DFT results

* methylated amorphous SiO2 with 2.8 × 10¹⁴ Si-CH3/cm² and 1.4 × 10¹⁴ OH/cm² (SiOCH model), reaction OH* + Hacac → acac* + H2O (Hacac = acetylacetone (enol)), 1.45 nm² cell, gas at 10 Pa: transition-state theory on HSE06-D3(BJ)//r²SCAN+rVV10 (remark: r2SCAN+rVV10 missed its lab check on sticking probabilities; a higher saddle may lie on the way; a lower path may exist; one patch of a glass that a learned potential made; the slab may have a lower form) log10 of net reaction events per site per second at 150 °C, disregarding competing reactions -8.6, log10 of net reaction events per site per second at 250 °C, disregarding competing reactions -7.2, log10 of net reaction events per site per second at 350 °C, disregarding competing reactions -6.3, log10 of net reaction events per site per second at 450 °C, disregarding competing reactions -5.5
* amorphous InGaZnO4 (cooled at 3 K/ps), O atom (bonded to 1 In and 3 Zn; to 1 In and 2 Zn without the defect; 2.68 Å from the defect) at interstitial H (charge -1; as H on metal; nearest metals Ga at 1.6 Å, In at 2.1 Å, Zn at 2.6 Å, Zn at 3.2 Å and Zn at 3.3 Å): LAK on r²SCAN geometries (remark: such values missed their lab check; a learned potential made the glass; usually not the lowest form at this charge; includes a lasting rearrangement of the glass) oxygen-17 quadrupolar coupling C_Q 4.04 MHz
* Al0.25Ga0.75N(0001) with an overlayer of Al2O3, O atom (bonded to 3 Al at 1.86 to 1.91 Å; 2.4 Å from the defect's centre; 1.3 Å into the amorphous Al2O3 from the interface at the N face (000-1) of Al0.25Ga0.75N) at an O vacancy (charge +2; 3.2 Å into the amorphous Al2O3 from the interface at the N face (000-1) of Al0.25Ga0.75N) in a stack: HSE06 (remark: one small model of the interface; the glass has partly ordered; includes a wider rearrangement of the stack; atoms move off their sites) O IAO charge (ground state) -0.87 e
* N_O in amorphous In-Ga-Zn-O (In:Ga:Zn = 3:1:2), at an O site originally bonded to Zn at 1.93 Å, In at 2.17 Å, Zn at 2.22 Å, In at 2.26 Å: HSE06 (relaxed in HSE06) (remark: a learned potential made the glass; not checked against measurements, and a related check on crystals missed; one site in one model) donor level (+/0) below Ec 0.50 eV, acceptor level (0/−) below Ec 0.42 eV, transition level (+/−) above Ev 1.61 eV, donor level (+/0) above Ev 1.57 eV, acceptor level (0/−) above Ev 1.65 eV
* monoclinic hafnium oxide (space group P2_1/c, monoclinic), vacancy–tin complex (VO–SnHf), charge +1, spin 1/2, on the O site with 3 Hf at a mean 2.08 Å, about C1 symmetry, nucleus: O with 2 Hf at 2.04 to 2.12 Å and 1 Sn at 2.07 Å, 2.07 Å from the atom with the most spin: r²SCAN on HSE06 geometries (remark: this charge is never the stable one) CQ(¹⁷O) -3.48 MHz, Voronoi spin population of the atom 0.092 electrons
* N_O in amorphous In-Ga-Zn-O (In:Ga:Zn = 2:3:1), mean over 3 sites with 2 In + 2 Ga around the replaced O: HSE06 (remark: a learned potential made the glass; not checked against measurements, and a related check on crystals missed; a single hole may be bound too weakly) acceptor level (0/−) below Ec 1.26 eV, acceptor level (0/−) above Ev 1.30 eV
* silicon (100) surface, 2×1 dimer reconstruction, with one chlorine atom on each dimer atom, SiH3Cl adsorbed, 1.18 nm² cell, gas at 10 Pa: transition-state theory on rev-vdW-DF2//r²SCAN+rVV10 (remark: not checked against measurements) log10 θeq of the intact molecule at 250 °C, neglecting reactions -9.5
* Ge at the Σ5 (210)[001] symmetric tilt grain boundary in bcc Mo, substituting for Mo 0.3 Å from the boundary plane, one solute atom per 0.89 nm²: r²SCAN (remark: this method missed its lab check) dopant or impurity segregation energy, bulk Mo substitutional site as zero (negative if trapped) -1.11 eV
* one nitrogen atom introduced into the amorphous Ti37Al27C36 structure, mean over cells, without zero-point energy: RPBE on rescaled r²SCAN geometries (remark: not checked against measurements; the glass itself settled at a site, which makes this unsure; a learned potential made the glass) E_sol (most stable site, per atom, vs. N2 gas) -1.58 eV
* hydroxylated monoclinic ZrO2(-111) with 4.5 bridging OH nm⁻², reaction [C4H9S]* + Ru(EtCp)2 → EtCp* + [C4H9S]Ru(EtCp) (Ru(EtCp)2 = bis(ethylcyclopentadienyl)ruthenium) at a full inhibitor layer of butanethiol (bound by BuSH + OH* → C4H9S* + H2O; 3.0 per nm²), 1.33 nm² cell: optB88-vdW//r²SCAN+rVV10 (remark: not checked against measurements) reaction energy including product desorption, relative to the separated reactants 2.99 eV
* RuO(CH2CHCHCH2)(ads) on Ru(10-11): RPBE//rev-vdW-DF2 (remark: the same calculation in rev-vdW-DF2 missed its lab check) formation energy taking Ru(s), CH4(g), H2O(g) and H2(g) as the reference states 4.38 eV
* Ti on Al's site in a stack of amorphous Al2O3 between Mo(110) electrodes with 6.2 more O per nm², 2.3 Å from the electrode's outer plane at interface 1, at a site bonded to 5 O, 8.9×10¹³ per cm²: HSE06 (remark: one site in one model; includes another atom's leaving its site; includes a wider rearrangement of the stack; a hybrid's energy for a metal is a doubtful reference; not checked against measurements) formation energy at the electrode's Fermi level (against hcp Ti and fcc Al) -0.35 eV